Within PET-OMAD-S (machine-learned potential), SiC (Imm2) is found to have a compression modulus of 184 GPa. When SiC (β, F-43m) is measured, the bulk modulus is 220 GPa.